First-principles data

When gaseous Si(CH2SiMe3)F3 (name: trifluoro(trimethylsilylmethyl)silane) is calculated with G0W0@ωB97X-D3(BJ)//ωB97X-D3(BJ) (remark: not checked against measurements), the binding energy of occupied level 17 (counted from the highest, with levels of like energy grouped) is 22.4 eV, the binding energy of occupied level 18 (counted from the highest, with levels of like energy grouped) is 23.6 eV, the binding energy of occupied level 19 (counted from the highest, with levels of like energy grouped) is 37.4 eV and the binding energy of occupied level 20 (counted from the highest, with levels of like energy grouped) is 38.2 eV.